Computed values

| Compound | Symmetry | Theory | Bulk modulus [GPa] |
|---|---|---|---|
| PtNi7 | C2/m | PET-OMat-S (machine-learned potential) | 207 |
| Ga6Al2In4As3Sb9 | Cm, monoclinic | PET-OMat-S (machine-learned potential) | 45 |
| Al3In3SbAs4P | Cm, monoclinic | SevenNet-0 (machine-learned potential) | 54 |
| PdNiSeTe | P3m1 | PET-OMat-S (machine-learned potential) | 101 |